First-principles data

r2SCAN on HSE06 geometries gives a Sc-on-Zr substitution next to a Sc-on-Zr substitution in baddeleyite (ZrO2) (charge -1, spin 1/2, about C1 symmetry, nucleus: Sc with 7 O at 2.06 to 2.27 Å, part of the defect, 2.15 Å from the atom with the most spin) (remark: transition-metal guests' couplings missed their lab check; this charge is never the stable one) an isotropic component of the ⁴⁵Sc hyperfine interaction of -16.5 MHz and a ⁴⁵Sc dipolar hyperfine coupling constant T (A_∥ = a_iso + 2T) of 0.35 MHz.
hybrid DFT (HSE06) predicts that a Sc-on-Si substitution next to a Si-on-C antisite in 4H-SiC (4H polytype, charge 0, spin 1/2, on the quasi-cubic site of C and the quasi-cubic site of Si, about C3v symmetry, nucleus: Sc with 4 C at 2.07 to 2.28 Å and 4 Si at 2.53 to 2.63 Å, part of the defect, 2.53 Å from the atom with the most spin) (remark: transition-metal guests' couplings missed their lab check) has an isotropic component of the ⁴⁵Sc hyperfine interaction of 36.9 MHz and a ⁴⁵Sc dipolar hyperfine coupling constant T (A_∥ = a_iso + 2T) of 27.6 MHz.
r2SCAN on HSE06 geometries gives Sc on Hf's site next to Y on Hf's site in monoclinic HfO2 (space group P21/c) (charge -1, spin 1/2, about C1 symmetry, nucleus: Sc with 7 O at 2.06 to 2.26 Å, part of the defect, 2.15 Å from the atom with the most spin) (remark: transition-metal guests' couplings missed their lab check; this charge is never the stable one) an isotropic component of the ⁴⁵Sc hyperfine interaction of -14.5 MHz and a ⁴⁵Sc dipolar hyperfine coupling constant T (A_∥ = a_iso + 2T) of 0.36 MHz.
PBEsol on HSE06 geometries predicts that Sc on Ga's site next to Zn on Ga's site in wurtzite GaN (space group P63mc) (charge 0, spin 1/2, about Cs symmetry, nucleus: Sc with 4 N at 2.06 Å, part of the defect, 5.05 Å from the atom with the most spin) (remark: transition-metal guests' couplings missed their lab check) has an isotropic component of the ⁴⁵Sc hyperfine interaction of 6.44 MHz and a ⁴⁵Sc dipolar hyperfine coupling constant T (A_∥ = a_iso + 2T) of 2.22 MHz.
DD-PBE0 on HSE06 geometries gives a Sc-on-Hf substitution next to an O vacancy defect in ZrHfO4 (space group Pc) (polar orthorhombic phase, Hf and Zr in alternate (001) planes, charge +2, spin 1/2, on the O site with 2 Hf and 1 Zr at a mean 2.11 Å, about C1 symmetry, nucleus: Sc with 6 O at 2.05 to 2.24 Å, part of the defect, 2.24 Å from the atom with the most spin) (remark: transition-metal guests' couplings missed their lab check) an isotropic component of the ⁴⁵Sc hyperfine interaction of -8.71 MHz and a ⁴⁵Sc dipolar hyperfine coupling constant T (A_∥ = a_iso + 2T) of 1.00 MHz.